* ZnAg2Ca3 (P4/mmm, #123), Ca-site Sc (next to 4 Ag and 4 Zn), 1 in 12: PBEsol substitution energy -0.12 eV
* HfSi2 (C2/c, #15), Si-site Li (next to 4 Hf and 4 Si), 1 in 20: r2SCAN+rVV10 density of states within about 0.4 eV of the Fermi level 0.209 states/eV per atom
* (11-20) ordered SrZnGe0.5Sn0.5 surface (P-6m2, #187), 8.9 Å film: r2SCAN+rVV10 electron affinity 3.22 eV
* W2B2C (Imm2, #44): AM05 (remark: doubtful: it includes the strain energy of another functional's geometry) formation energy 0.21 eV/atom
* (110) Co2C surface (Pnnm, #58), 9.1 Å film: PBEsol density of states within about 0.2 eV of the Fermi level 1.133 states/eV per atom, spin polarisation near the Fermi level -42.34 %, largest spin moment on one atom 1.027 μB
* Fe3B4 (Immm, #71), B-site C (9-fold site), 1 in 20: r2SCAN+rVV10 (remark: doubtful: it includes the strain energy of another functional's geometry) substitution energy 1.90 eV
* ZrGeO4 (I41/a), Rh substituting for Zr, 1 in 8: r2SCAN (remark: doubtful: the cells may differ in a second way, such as a distortion that only some of them made, so their differences needn't come from the stated change) mean distance from the doped site to its 8 nearest neighbours 2.241 Å
* MgRu2Al3 (P4/mmm), (110) surface, 8.7 Å film: LDA work function 4.62 eV